NbMoNi6(0 0 1) slab (Pmm2) | RPBE | ΔE_CO* (RPBE) -1.50 eV
TcGe63 (P-43m) | r²SCAN | mass density 5.31 g/cm^3 | ΔE vs. competing phases 43 meV atom⁻¹ | cohesive energy E_c 3.88 eV/atom | DOS(E_F) 0.00 per eV per atom